* NiNb2O6 (P21/c): PBEsol, on the structure from r2SCAN+U ε_∞ (PBEsol) 7.45
* Mo3As2Te2 (#160): anisotropic Eliashberg theory in r2SCAN anisotropic Migdal–Eliashberg critical temperature T_c calculated with r²SCAN 0.4 K
* ordered Hf0.5Zr0.5Al3 (#123): PBEsol ΔE_f -0.44 eV per atom
* Sn4O7 (#14): Boltzmann equation in r2SCAN+rVV10 relative coherence contribution to the lattice thermal conductivity at 300 K (BTE, r2SCAN) 5.00 %, mean relative phonon linewidth at 300 K (r2SCAN) 0.8 %